Q: What does r2SCAN with semicore states give for an O atom (bonded to 2 In and 1 Ga at 1.84 to 2.16 Å) in underdense amorphous InGaZnO4 of density 5.53 g/cm³ (melt-quench model no. 2, without defects) (remark: such values missed their lab check; a learned potential made the glass; the sign means little, as η is near 1)?
A: The oxygen-17 quadrupolar coupling C_Q is 4.59 MHz.